First-principles data

scandium aluminum fluoride (ScAl<sub>2</sub>F<sub>9</sub>) (space group P-3m1, no. 164), electrons in the conduction band
functional: r2SCAN + spin-orbit coupling
remark: The electrons are so heavy that they may hop rather than move in bands, which the calculation assumes
thermopower at room temperature for a doping level of 1e+18 cm⁻³: -886 μV/K
thermopower at room temperature for a doping level of 1e+19 cm⁻³: -688 μV/K
thermopower at room temperature for a doping level of 1e+20 cm⁻³: -489 μV/K
thermopower at room temperature for a doping level of 1e+21 cm⁻³: -290 μV/K